Computed values

[r2SCAN+rVV10] Cs3Ta2Ni3S8 (space group C2): mean Bader basin volume V_Bader of Cs = 36.9 Å^3, mean Bader basin volume V_Bader of Ni = 13.4 Å^3, mean Bader basin volume V_Bader of Ta = 14.2 Å^3, mean Bader basin volume V_Bader of S = 30.3 Å^3
[r²SCAN] tetragonal Ga3Rh4Si (space group I4/mmm): mean Bader basin volume V_Bader of Rh = 16.0 Å^3, mean Bader basin volume V_Bader of Ga = 10.9 Å^3, mean Bader basin volume V_Bader of Si = 10.4 Å^3
[r2SCAN+rVV10] rhombohedral BSe3V (space group R-3): mean Bader basin volume V_Bader of V = 10.2 Å^3, mean Bader basin volume V_Bader of B = 6.3 Å^3, mean Bader basin volume V_Bader of Se = 25.7 Å^3
[r²SCAN] monoclinic HO4Ra5 (space group C2/m): mean Bader basin volume V_Bader of Ra = 30.4 Å^3, mean Bader basin volume V_Bader of O = 17.7 Å^3, mean Bader basin volume V_Bader of H = 13.9 Å^3
[r²SCAN] tetragonal TiVW (space group P4/nmm): mean Bader basin volume V_Bader of Ti = 12.4 Å^3, mean Bader basin volume V_Bader of V = 11.5 Å^3, mean Bader basin volume V_Bader of W = 22.2 Å^3
[r²SCAN] TmAlB4 (space group Pbam): mean Bader basin volume V_Bader of Tm = 12.8 Å^3, mean Bader basin volume V_Bader of Al = 4.6 Å^3, mean Bader basin volume V_Bader of B = 10.5 Å^3
[r²SCAN] orthorhombic CoNi2Sc3 (space group Cmmm): mean Bader basin volume V_Bader of Sc = 10.8 Å^3, mean Bader basin volume V_Bader of Co = 20.3 Å^3, mean Bader basin volume V_Bader of Ni = 20.5 Å^3
[r²SCAN] Zr2IrGa2 (space group P4/mnc): mean Bader basin volume V_Bader of Zr = 14.5 Å^3, mean Bader basin volume V_Bader of Ir = 24.7 Å^3, mean Bader basin volume V_Bader of Ga = 17.0 Å^3
[r2SCAN+rVV10] triclinic C30H28N2O14Zn3 (space group P-1): mean Bader basin volume V_Bader of N = 11.3 Å^3, mean Bader basin volume V_Bader of H = 5.6 Å^3, mean Bader basin volume V_Bader of Zn = 9.0 Å^3, mean Bader basin volume V_Bader of C = 9.6 Å^3, mean Bader basin volume V_Bader of O = 15.0 Å^3
[r2SCAN+rVV10] monoclinic Au2Bi2KNa3 (space group Pm): mean Bader basin volume V_Bader of K = 21.2 Å^3, mean Bader basin volume V_Bader of Na = 11.3 Å^3, mean Bader basin volume V_Bader of Au = 34.7 Å^3, mean Bader basin volume V_Bader of Bi = 50.3 Å^3
[r2SCAN+rVV10] C24H26N6O4 (space group P-1): mean Bader basin volume V_Bader of C = 8.9 Å^3, mean Bader basin volume V_Bader of H = 5.7 Å^3, mean Bader basin volume V_Bader of O = 17.8 Å^3, mean Bader basin volume V_Bader of N = 13.3 Å^3
[r²SCAN] tetragonal Al2CS (space group P-4m2): mean Bader basin volume V_Bader of Al = 5.0 Å^3, mean Bader basin volume V_Bader of C = 23.6 Å^3, mean Bader basin volume V_Bader of S = 27.3 Å^3
[r²SCAN] rhombohedral CaMn4Se8 (space group R-3m): mean Bader basin volume V_Bader of Ca = 14.5 Å^3, mean Bader basin volume V_Bader of Mn = 10.7 Å^3, mean Bader basin volume V_Bader of Se = 32.8 Å^3
[r2SCAN+rVV10] trigonal RbSTl (space group P3m1): mean Bader basin volume V_Bader of Rb = 29.7 Å^3, mean Bader basin volume V_Bader of Tl = 37.0 Å^3, mean Bader basin volume V_Bader of S = 33.1 Å^3
[r²SCAN] monoclinic Al2Au3Ti4 (space group C2/m): mean Bader basin volume V_Bader of Ti = 12.2 Å^3, mean Bader basin volume V_Bader of Au = 25.9 Å^3, mean Bader basin volume V_Bader of Al = 11.2 Å^3
[r²SCAN] tetragonal PSU (space group P4/nmm): mean Bader basin volume V_Bader of U = 18.8 Å^3, mean Bader basin volume V_Bader of P = 19.0 Å^3, mean Bader basin volume V_Bader of S = 22.2 Å^3